Calculated properties

We ran r2SCAN+rVV10 on the reaction O-H* + Ru(EtCp)(NC4H4) → O-Ru(NC4H4)* + EtCpH (Ru(EtCp)(NC4H4) = (ethylcyclopentadienyl)(pyrrolyl)ruthenium) on methylated amorphous SiO2 (a model of SiOCH), with 2.8 Si-CH3 and 1.4 OH per nm² (1.45 nm² cell) (remark: one patch of a glass that a learned potential made; the slab may have a lower form) and found that its Bader charge of the reacting O atom at the transition state is -1.57 e, its Bader charge of the reacting H atom at the transition state is 0.21 e and its Bader charge of the reacting Ru atom at the transition state is 0.84 e.